First-principles data

Calculations on Ni on Ga's site at the perfect screw dislocation in gallium phosphide GaP in F-43m (Burgers vector 1/2⟨110⟩, line along ⟨110⟩, core structure: glide set, reconstructed with a double period, one defect per 15.4 Å of line) with dielectric-dependent r2SCAN hybrid on r2SCAN geometries (remark: the same calculation in r2SCAN missed its lab check in Si) yield a binding energy to the dislocation (positive if they attract, charge -1) of 0.44 eV.

Calculations on a single F adatom on monolayer h-BN with HSE06+D3(BJ)//r2SCAN+rVV10 (remark: not checked against measurements) yield an adsorption energy from the free atom (negative if bound) of -1.098 eV.

With DFT-r2SCAN, we obtain for the complex formed by a F-for-N substitution and a Sc-for-Ga substitution (F_{N}–Sc_{Ga}) in hexagonal GaN (charge 0) (remark: such values missed their lab check) an initial-state N 1s binding-energy shift from the perfect crystal (one atom 3.5 Å from the defect's centre, the higher in value of 2 sorts there) of 0.00 eV, an initial-state N 1s binding-energy shift from the perfect crystal (one atom 3.6 Å from the defect's centre) of 0.29 eV and an initial-state N 1s binding-energy shift from the perfect crystal (one atom 3.7 Å from the defect's centre) of -0.33 eV.

Calculations on an unsupported 6-cation-layer HfO2 (001) slab cleaved from the tetragonal P42/nmc phase (indexed on a 3.6 × 3.6 × 5.2 Å cell, with 1 × (O replaced by 2 Cl) on each face per 25 Å² cell) with PBEsol on r2SCAN+rVV10 geometries (remark: not checked against measurements; it may have no barrier to the lower form; only metastable) yield a surface energy (mean of both faces, relative to the crystal and free HCl and H2O at 0 K) of 1.29 J/m2, an energy relative to the bulk monoclinic (P21/c) phase and free HCl and H2O at 0 K of 475.3 meV per cation and a magnitude of the difference between its faces' vacuum levels of 0.00 eV.